PET-OMat-S (machine-learned potential) predicts that AgCuCl2 (R-3m) has a V/N of 19 Å^3/atom.